{"compound": "(11-20)-oriented AlRbSbH surface", "space_group": "R3m", "system": "13.1 Å thick layer", "method": "sX-LDA", "ionization energy [eV]": 4.03}
{"compound": "(100)-oriented AgSrTeF surface", "space_group": "P4/nmm", "system": "10.7 Å thick layer", "method": "HISS", "ionization energy [eV]": 3.89}
{"compound": "InAlPSb", "space_group": "R3m", "system": "(11-20) surface, 8.4 Å film", "method": "HSE06", "ionization energy [eV]": 5.25}
{"compound": "(110)-oriented InScFr2Cl6 surface", "space_group": "Fm-3m", "system": "7.7 Å thick layer", "method": "HSE06", "ionization energy [eV]": 6.84}
{"compound": "Pt3SeS5", "space_group": "Cm", "system": "two-dimensional (2D) nanosheet, 2 layers thick", "method": "N12-SX", "remark": "doubtful", "ionization energy [eV]": 5.84}
{"compound": "(001)-oriented ZnO surface", "space_group": "Pbca", "system": "8.4 Å thick layer", "method": "HSE06", "ionization energy [eV]": 6.85, "expt.": "ZnO (P63mc): ionisation energy = 8 eV (approximate)"}
{"compound": "MgHfAs2", "space_group": "R-3m", "system": "(11-20) surface, 7.6 Å film", "method": "r²SCAN", "ionization energy [eV]": 4.66}
{"compound": "(110)-oriented xenotime-type HoAsO4 surface", "system": "5.0 Å thick layer", "method": "PBEsol", "ionization energy [eV]": 6.76}
{"compound": "KScSe2", "system": "(11-20) film, about 14 Å thick (on the ordered crystal's own axes)", "method": "PBEsol", "ionization energy [eV]": 4.40}
{"compound": "ordered BiSbS1.5Te1.5", "space_group": "P2/m", "system": "two-dimensional (2D) nanosheet, 3 layers thick", "method": "vdW-DF-cx", "ionization energy [eV]": 5.14}
{"compound": "(100)-oriented tetragonal perovskite SrCsCl3 surface", "system": "7.8 Å thick layer", "method": "HSE06", "ionization energy [eV]": 7.65}
{"compound": "(001)-oriented AlVF5 surface", "space_group": "Immm", "system": "3.8 Å thick layer", "method": "r²SCAN", "ionization energy [eV]": 7.74}
{"compound": "(100)-oriented InSc2Y3N6 surface", "space_group": "C2/m", "system": "15.0 Å thick layer", "method": "TM", "ionization energy [eV]": 3.19}
{"compound": "(100)-oriented CaCsBr3 surface", "space_group": "Cmcm", "system": "6.4 Å thick layer", "method": "PBEsol", "ionization energy [eV]": 4.93}
{"compound": "(010)-oriented ordered Ga0.25Al0.75P0.5Sb0.5 surface", "space_group": "Cm", "system": "8.2 Å thick layer", "method": "PBEsol", "ionization energy [eV]": 5.21}
{"compound": "(010)-oriented VRbCl6 surface", "space_group": "C2/m", "system": "6.9 Å thick layer", "method": "r²SCAN", "ionization energy [eV]": 7.45}
{"compound": "ordered YOBr0.5I0.5", "space_group": "P4mm", "system": "two-dimensional (2D) nanosheet, 2 layers thick", "method": "r2SCAN+D3(BJ)", "ionization energy [eV]": 6.50}
{"compound": "Sb4STe5", "system": "neutral Te vacancy (site 5 of 5) in a sheet, 20-atom cell", "method": "BLYP", "remark": "doubtful", "ionization energy [eV]": 4.32}
{"compound": "(0001)-oriented V2Mg3O8 surface", "space_group": "R-3m", "system": "9.1 Å thick layer", "method": "LDA", "ionization energy [eV]": 7.29}
{"compound": "Zr2HfS3Se3", "system": "neutral vacancy on the Zr sublattice (site 2 of 2) in a sheet, 27 atoms per supercell", "method": "PBEsol", "remark": "doubtful", "ionization energy [eV]": 6.18}
{"compound": "(11-20)-oriented ordered Ga0.25Al0.75P0.25Sb0.75 surface", "space_group": "R3m", "system": "4.2 Å thick layer", "method": "PBEsol", "ionization energy [eV]": 5.30}
{"compound": "RbIrPoO6", "space_group": "P312", "system": "(11-20) surface, 5.5 Å film", "method": "HSE06", "remark": "doubtful: the cell may not be fully relaxed", "ionization energy [eV]": 6.70}
{"compound": "ThCs2I6", "system": "(111) thin film, thickness t ≈ 14 Å (ordered-cell indices), Cl substitution at the outermost I sites", "method": "PBEsol", "ionization energy [eV]": 5.64}
{"compound": "Cs2CdGeTe4", "space_group": "I-42m", "system": "(100) surface, 13.5 Å film", "method": "HISS+SOC", "ionization energy [eV]": 5.58}